Computed values

At the MS-B86bl level, LaTiPt2Ge2 [P-3m1, trigonal] (with the lattice vectors of LaScPt2Ge2) shows a computed band gap of 0.00 eV.